DFT results

We ran r2SCAN+rVV10 on the band of the bend of OH bonded to Si (mixed with the bend of CH bonded to two C and Ru; 2 modes per cell) at the reacting site after the step O-H* + Ru(EtCp)(dmpd) → O-Ru(EtCp)* + Hdmpd (dmpd = 2,4-dimethylpentadienyl) on α-cristobalite SiO2(101) with 4.9 single silanols per nm² (1.6 nm² cell) (remark: the product may have lower forms) and found that its share of the assigned vibration in the band is 44 %. When the band of the rock of NH2 bonded to Al (mixed with the Al-N stretch of NH2 bonded to Al; motion of the slab's own bonds; 4 modes per cell) at the reacting site before the step N-H* + Hf(NEtMe)4 → N-Hf(NEtMe)3* + HNEtMe on AlN(101̄0) fully covered with Al–NH₂ and N–H groups (one adsorbate per top-layer Al or N) (computational cell 0.9 nm² in area) is calculated with r2SCAN+rVV10 (remark: less sure, as it couples to atoms that were held), the share of the assigned vibration in the band is 54 %. We ran r2SCAN+rVV10 on the band of the Si-Ge stretch of GeH3 bonded to Si (mixed with the motion of the slab's own bonds; one mode per cell) at the reacting site after the step GeH4(g) → GeH3* + H* (at two neighbouring top atoms (bare Si and bare Si)) on otherwise H-passivated (111) surface of Si (computational cell 1.2 nm² in area) (remark: the product may have lower forms; less sure, as it couples to atoms that were held) and found that its share of the assigned vibration in the band is 65 %. When the band of the Al-O stretch of OH bonded to two Al (mixed with the motion of the slab's own bonds; 2 modes per cell) at the reacting site after the step O-H* + O-HfCl3* → (O)2HfCl2* + HCl (earlier: HfCl4 binds at O-H and loses Cl as HCl) on hydroxylated α-Al₂O₃(0001) surface with 15.3 bridging OH groups per nm² (computational cell 1.4 nm² in area) is calculated with r2SCAN+rVV10 (remark: the product may have lower forms; less sure, as it couples to atoms that were held), the share of the assigned vibration in the band is 47 %. When the band of the bend of NH bonded to two Si (the lower in wavenumber of 2 such; one mode per cell) at the reacting site before the step N-H* + SiMe3Cl → N-SiMe2Cl* + CH4 on β-Si₃N₄(0001) surface terminated with 6.0 NH₂ and 6.0 NH per nm² (computational cell 1.5 nm² in area) is calculated with r2SCAN+rVV10 (remark: less sure, as it couples to atoms that were held), the share of the assigned vibration in the band is 80 %. When the band of the rock of CH3 bonded to N (mixed with the antisymmetric deformation of CH3 bonded to N; the highest in wavenumber of 4 such; 4 modes per cell) at the reacting site after the step Hf(NMe2)4 → Hf(NMe2)3* + NMe2* on bare Ru(0001) (1.0 nm² cell) is calculated with r2SCAN+rVV10 (remark: the product may have lower forms), the share of the assigned vibration in the band is 69 %. We ran r2SCAN+rVV10 on the band of the rock of CH3 bonded to Si (mixed with the antisymmetric Si-C stretch of CH3 bonded to Si; the 2nd highest in wavenumber of 3 such; 2 modes per cell) at the reacting site after the step SiMe3(NMe2) → SiMe3* + NMe2* on bare monoclinic HfO2(-111) (1.3 nm² cell) (remark: the product may have lower forms) and found that its share of the assigned vibration in the band is 66 %. We ran r2SCAN+rVV10 on the band of the scissor of NH2 bonded to Ga (mixed with the antisymmetric deformation of NH3 bonded to Ga; the highest in wavenumber of 4 such; one mode per cell) on GaN(0001) with 0.75 ML NH₂ and 0.25 ML NH₃ on the top-layer Ga atoms (computational cell 1.0 nm² in area) (remark: the slab has an unscreened polarization field) and found that its share of the assigned vibration in the band is 63 %.